HISS gives an interstitial Ir atom in GaN (total magnetization (μB): 1 for q = 0, 0 for q = -1) (remark: such values missed their lab check) a luminescence band width at 0 K for capture of a hole by the defect with charge -1 of 0.39 eV. HISS gives a Pb-on-Si substitution in α-quartz SiO2 (total magnetization (μB): 0 for q = 0, 1 for q = -1) (remark: such values missed their lab check) a 0 K emission peak width (FWHM) for capture of a CBM electron by the 0 charge state of 0.53 eV and a luminescence band width at 0 K for capture of a hole by the defect with charge -1 of 0.61 eV. HISS predicts that interstitial Zr in diamond cubic Si in Fd-3m (net spin 3 μB at charge +1 and 2 μB at charge 0) (remark: the spin is unsure; such values missed their lab check) has a 0 K emission peak width (FWHM) for capture of a CBM electron by the +1 charge state of 0.09 eV and a luminescence band width at 0 K for capture of a hole by the defect with charge 0 of 0.11 eV. DFT-HSE06 gives the complex formed by an interstitial H atom and a C-on-O substitution in baddeleyite-type HfO2 (4-fold Hf-coordinated O site, mean distance 2.20 Å, total magnetic moment 1 μB for q = 0 and 0 μB for q = -1, metastable configuration for q = 0) (remark: one charge is never the lowest (negative U); the host also self-traps holes; such values missed their lab check) a luminescence band width at 0 K for capture of a hole by the defect with charge -1 of 0.51 eV. DD-r²SCAN predicts that a substitutional Pt atom in Ge (total magnetization (μB): 1 for q = +1, 0 for q = 0) (remark: the spin is unsure; such values missed their lab check) has a 0 K emission peak width (FWHM) for capture of a CBM electron by the +1 charge state of 0.05 eV. DFT-HSE06 gives Os on Si's site in beta-Si3N4 in P63/m (net spin 2 μB at charge -4 and 1 μB at charge -5, in a metastable form at charge -5) (remark: one charge is never the lowest (negative U); the spin is unsure; an unsure charge correction; such values missed their lab check) a luminescence band width at 0 K for capture of a hole by the defect with charge -5 of 0.47 eV. DFT-HSE06 predicts that Mn on Si's site in zinc-blende SiGe in F-43m (an ordered alloy, net spin 4 μB at charge -1 and 5 μB at charge -2) (remark: such values missed their lab check) has a 0 K emission peak width (FWHM) for capture of a CBM electron by the -1 charge state of 0.09 eV. DFT-r2SCAN predicts that Mg on Si's site in 4H-SiC in P63mc (on the quasi-cubic site of Si, net spin 2 μB at charge 0 and 1 μB at charge -1) (remark: such values missed their lab check) has a 0 K emission peak width (FWHM) for capture of a CBM electron by the 0 charge state of 0.28 eV. DFT-HSE06 gives a N-site vacancy in AlN (total magnetization (μB): 1 for q = +2, 0 for q = +1) (remark: such values missed their lab check) a 0 K emission peak width (FWHM) for capture of a CBM electron by the +2 charge state of 0.55 eV.